First-principles data

* InGaZnO4 in the amorphous phase, H atom (of a hydroxyl; nearest O at 1.009 and 1.59 Å; its O has Ga at 1.95 Å (which has 5 O), Zn at 2.03 Å (5 O), In at 2.26 Å (5 O)) at an O vacancy holding two H (charge +2; as one H on metal and a hydroxyl; the missing O was bonded to 2 In, 1 Ga and 1 Zn; nearest metals Ga at 2.0 Å, In at 2.2 Å, Zn at 2.5 Å, In at 2.5 Å and Zn at 3.2 Å): DFT-r2SCAN (remark: such values missed their lab check, which had only other elements; a learned potential made the glass) ²H quadrupole coupling constant C_Q 0.171 MHz, quadrupolar asymmetry parameter η_Q 0.02
* gaseous NEtMe2, name: ethyldimethylamine: binary-encounter-Bethe (BEB) theory on Hartree-Fock orbitals with an ωB97M-V threshold (remark: not checked against measurements) 70 eV total electron ionisation (EI) cross-section 13.3 Å², 100 eV total electron ionisation (EI) cross-section 13.0 Å², 200 eV total electron ionisation (EI) cross-section 10.4 Å², 500 eV total electron ionisation (EI) cross-section 6.10 Å², 1000 eV total electron ionisation (EI) cross-section 3.70 Å²
* a-In–Ga–Zn–O with cation ratio In:Ga:Zn = 1:3:2, In atom (with a share of the trapped electrons; neighbours O at 2.10, 2.13, 2.21 and 2.39 Å; nearest metal In at 2.90 Å; 1.77 Å from the defect) at an O vacancy holding one H (charge -1; as H on metal; the missing O was bonded to 2 In and 1 Ga; nearest metals In at 1.4 Å, In at 1.8 Å, Ga at 2.3 Å, Zn at 3.4 Å and Zn at 3.4 Å): r²SCAN ΔSCF (remark: not checked against measurements; a learned potential made the glass; metals trap two of the electrons, and in HSE06 such forms are almost never as stable as charge +1; without the cell's charged background, about 0.2 eV higher per unit of positive charge) ΔE_B(In 3d) with respect to the pristine-film In average -0.31 eV
* rutile (TiO2), boron interstitial defect: DFT-r2SCAN (remark: a lower state may be missing) number of unpaired electrons in the +3 charge state 0.0, number of unpaired electrons in the +2 charge state 1